Within r²SCAN+rVV10, the (01-11) surface plane of hexagonal Dy2O3 is found to have an E_surf of 1.29 J/m².
Within r²SCAN, with independent particles, FeCo6 (space group C2/m) is found to have a k_film(248 nm) of 2.36 and a refractive index n of the film at 248 nm of 0.96.
Sr2Sn (space group No. 62) was studied in HSE06+D3, where its magnetic moment per atom equals 0.00 Bohr magnetons per atom.
Within r2SCAN, Pr4Ni3Ga (space group No. 25) is found to have a cell volume per atom of 23.4 A^3/atom.
RbHg2In4 (space group No. 65) was studied in r²SCAN+rVV10, where its cell volume per atom equals 28.2 A^3/atom.
Within r2SCAN, YAlS3 (space group No. 40) is found to have a ρ_calc of 2.66 g/cm^3, a decomposition energy (negative if stable) of 38 meV per atom and an E_coh of 5.12 eV atom⁻¹.
Within Boltzmann equation in PET-OMat, on a structure that the potential relaxed and DFT didn't, NaGd2Te3 (space group No. 12) (temperature: 300) (remark: without scattering by electrons or spins; metallic, and in good metals electrons carry most of the heat; the lattice part leaves out scattering by electrons, so may be too high) is found to have a b-axis lattice thermal conductivity at room temperature (machine-learned interatomic potential, phonon BTE) of 3.03 W/mK and a κL along c at room temperature (MLIP-BTE) of 3.60 W/mK.
BaLu2O4 (space group No. 62) was studied in r2SCAN, where its lattice contribution to the thermal conductivity at room temperature, maximized over direction (Boltzmann equation, r2SCAN functional) equals 10.96 W/mK and its increase in κL from natural abundance to isotopically pure at room temperature in r2SCAN equals 0.36 %.
Within r²SCAN+rVV10, CdIn2GeN4 (space group No. 121) is found to have a lattice contribution to the thermal conductivity at room temperature, maximized over direction (Boltzmann equation, r2SCAN functional) of 37.99 W/mK.
DyFe2Al (space group No. 164) was studied in r²SCAN+DMFT at 600 K with a fixed double counting (remark: 4f levels left out), where its light transmittance τv (metal film, thickness 10 nm, DMFT) equals 24 %, its paramagnetic gap from the DMFT optics calculation equals 0.0 eV, its DMFT optical spectral weight below 0.5 eV relative to band theory equals 93 %, its α(5000 nm) from DMFT equals 25.0 per μm, its reflectivity at 5000 nm (DMFT) equals 82 % and its α_sol (flat surface, DMFT) equals 38.5 %.
Within an optimally tuned hybrid (PBE-based), Hf2N2S (space group No. 71) is found to have a tuned SR EXX fraction of 16.8 % and a spread of the WF selected for tuning of 1.95 Å².
Within PBEsol, Zr3S (space group Cmcm) is found to have a ρ_calc of 6.74 g/cm^3, a decomposition energy (negative if stable) of 25 meV per atom and a N(EF) of 0.54 per eV per atom.
Within r2SCAN, the (111) surface plane of Y4IrIn (space group No. 216) is found to have an E_surf of 1.08 J/m².
Within r2SCAN, the (010) surface plane of Sr2VN3 (space group No. 15) is found to have an ionization potential of 2.29 eV.
Within r2SCAN, Cr4Ga2CN (space group No. 164) is found to have a ρ_calc of 6.66 g/cm^3, a decomposition energy (negative if stable) of 23 meV per atom, an E_coh of 4.28 eV atom⁻¹ and a N(EF) of 0.48 per eV per atom.
The (001) surface plane of Ag2Te2S (space group No. 12) was studied in r²SCAN+rVV10, where its E_surf equals 0.35 J/m².
CdAlBiTe (space group R3m) was studied in HSE06, where its calculated minimum vertical gap between the valence and conduction bands equals 0.58 eV, its ρ_calc equals 5.90 g/cm^3 and its decomposition energy (negative if stable) equals 4 meV per atom.
Within phonons alone in PBEsol, with the spins held in order, at 300 K, Fe2Co4GaSi (space group No. 123) is found to have an electron-phonon resistivity ρe-ph at room temperature of 6.55 μΩ cm and a phonon-limited electron mean free path at room temperature of 18.2 nm.
Within HSE06, on the structure from r²SCAN+U, alpha-Cu3V2O8 (space group P-1) is found to have a clamped-ion dielectric permittivity ε(∞) of 4.37.
Within PBEsol, of the electrons alone, at long wavelengths, Mg2(BO3)F (space group Pnma) is found to have a refractive index of 1.641 and a birefringence of 0.069.
Within Boltzmann equation in the hybrid HSE06, K3Cd2SbO6 (space group No. 12) is found to have an off-diagonal share of the lattice thermal conductivity at room temperature in an HSE06 BTE calculation of 9.00 %, a κL,max/κL,min at room temperature (HSE06, BTE) of 1.40, a κL along the lowest-κL direction (HSE06, 300 K) of 2.80 W/mK, an avg. phonon linewidth/frequency (300 K, BTE, HSE06) of 3.60 % and an average κL at room temperature (HSE06, BTE) of 3.47 W/mK.
In6TeO12 (space group R-3) was studied in HSE06 (remark: or more), where its smallest HSE06-calculated vertical energy difference between the electron band and the next band near the CB edge equals 3 eV.
LaLu(PO4)2 (space group I-4m2) was studied in r2SCAN, where its r2SCAN-BTE κl ∥ a at room temperature equals 4.89 W/mK, its component of the lattice thermal conductivity tensor along b at room temperature (DFT-r2SCAN, BTE) equals 4.89 W/mK, its c-axis lattice thermal conductivity at room temperature from the Boltzmann transport equation with r2SCAN equals 5.83 W/mK, its phonon mean free path at which the normalized cumulative κL reaches 0.5 (BTE with r2SCAN, T = 300 K) equals 22.0 nm, its average lattice thermal conductivity κL at room temperature without isotope scattering (Boltzmann transport equation, r2SCAN) equals 5.22 W/mK and its r2SCAN BTE 4ph share of heat-carrying phonon scattering at room temperature equals 7.6 %.
CrB2 (space group R-3m) was studied in r2SCAN, where its ρ_calc equals 5.26 g/cm^3, its decomposition energy (negative if stable) equals 13 meV per atom, its E_coh equals 5.63 eV atom⁻¹ and its N(EF) equals 0.33 per eV per atom. Measurements on CrB2 (P6/mmm) find a density of 5.2 g/cm³.